Ba2Zn7Ge (space group P-4m2) by r2SCAN => formation energy from the elements -0.24 eV per atom
1T-TiS2 by sX-LDA => calculated minimum vertical band gap 1.091 eV